DFT results

Within LDA, a 2D sheet of Bi₄Se₅Te (space group C2/m) (2-layer-thick film) is found to have an ionization energy of 5.75 eV.